Calculations on Mn24Al5 (I-43m) with r2SCAN yield a largest atom-resolved magnetic moment of 3.40 Bohr magnetons, a magnetization of 0.00 T and a Fermi-level spin polarization magnitude of 0.00 %.
With r²SCAN+U, we obtain for Mg2Ni2Ta2O9 (P-3c1) a largest atom-resolved magnetic moment of 1.71 Bohr magnetons, a magnetization of 0.00 T and an energy of the lowest non-ferromagnetic order relative to the ferromagnetic state of -3 meV per magnetic atom.
With PBEsol, we obtain for Nb2Co3Ga2 (R3m) a largest atom-resolved magnetic moment of 0.65 Bohr magnetons, a magnetization of 0.12 T, a Fermi-level spin polarization magnitude of 100 % and an energy of the lowest non-ferromagnetic order relative to the ferromagnetic state of 13 meV per magnetic atom.
With r2SCAN, we obtain for GdPb (P4/mmm) a largest atom-resolved magnetic moment of 7.48 Bohr magnetons, a magnetization of 0.00 T, a Fermi-level spin polarization magnitude of 0.00 % and an energy of the lowest non-ferromagnetic order relative to the ferromagnetic state of -17 meV per magnetic atom.
Calculations on K2MnCr2S6 (Cm) with r2SCAN (remark: the magnetic order is undecided) yield a largest atom-resolved magnetic moment of 3.16 Bohr magnetons, a magnetization of 0.44 T and an energy of the lowest non-ferromagnetic order relative to the ferromagnetic state of 0.0 meV per magnetic atom.
Calculations on Mg2Mn(PO4)2 (P21/c) with r²SCAN+U yield a largest atom-resolved magnetic moment of 4.26 Bohr magnetons, a magnetization of 0.00 T and an energy of the lowest non-ferromagnetic order relative to the ferromagnetic state of -2 meV per magnetic atom.
With r2SCAN, we obtain for Mo2S3 (P21/m) (remark: the magnetic order is undecided) a largest atom-resolved magnetic moment of 0.11 Bohr magnetons, a magnetization of 0.02 T, a Fermi-level spin polarization magnitude of 32 % and an energy of the lowest non-ferromagnetic order relative to the ferromagnetic state of 4 meV per magnetic atom.
With r²SCAN+U, we obtain for spinel MnRh2O4 a largest atom-resolved magnetic moment of 4.04 Bohr magnetons, a magnetization of 0.00 T and an energy of the lowest non-ferromagnetic order relative to the ferromagnetic state of -10 meV per magnetic atom.